Computed values

Compound  Space group  Functional  Average interband contribution to Im(ε) in the 800–2500 nm range
CaRh6SiSb3  P-6m2  r²SCAN  27
monoclinic Pt2GeSi  P2_1/m, no. 11  r²SCAN  20
Sr7Bi3N2  Cmmm  r²SCAN+rVV10  4.2
hexagonal Ba2La3Si7  P-62m, no. 189  r²SCAN  24
tetragonal Y5GeAs4  I4/m, no. 87  r²SCAN  14
MnIrPtAl  I-4m2  r²SCAN  31
tetragonal ScAl2Ge  I4/mmm, no. 139  r²SCAN  32
trigonal Sr3GaTi2O9  P-3m1, no. 164  r²SCAN  0.70
HfTaGa  Fmmm  r²SCAN  31
monoclinic Hf3CuBi  C2/m, no. 12  r²SCAN  32
orthorhombic Cu3Au5  Cmmm, no. 65  r²SCAN  17
tetragonal WCo2Ni  P4/mmm, no. 123  r²SCAN  48
Rh2Ga5  C2/c  r²SCAN  27
rhombohedral PdAu6  R-3m, no. 166  r²SCAN  16
orthorhombic Sr2Ru2GeN  Immm, no. 71  r²SCAN  11
trigonal SrLaCu2Sb2  P-3m1, no. 164  r²SCAN+rVV10  5.5
orthorhombic Hf2ZrZnN  Cmcm, no. 63  r²SCAN  21
CrFe2Ir  I4/mmm  r²SCAN  26
orthorhombic YCoGe3  Cmmm, no. 65  r²SCAN  21
hexagonal Hf2SnP  P6_3/mmc, no. 194  r²SCAN  27
monoclinic Sr3RhC4  C2/m, no. 12  r²SCAN  5.9
tetragonal Ba2InGa3Al4  P-4m2, no. 115  r²SCAN  26
CsCd2  Imma  r²SCAN  17
hexagonal LiNb2B6  P6/mmm, no. 191  r²SCAN  24
orthorhombic Lu5Au2Te2  Cmce, no. 64  r²SCAN+rVV10  22
tetragonal Ti3Ru2Au  P4/mmm, no. 123  r²SCAN  32
monoclinic PtIn2Bi2Se2  C2/m, no. 12  r²SCAN+rVV10  15
tetragonal Sc2Rh4Ir2C  I4/mmm, no. 139  r²SCAN  32
MgRuIn4  I4/mcm  r²SCAN  36
trigonal InTi3S6  P-3m1, no. 164  r²SCAN+rVV10  12
monoclinic Ti4IrZn  C2/m, no. 12  r²SCAN  39
tetragonal Ni4Pt  I4/m, no. 87  r²SCAN  42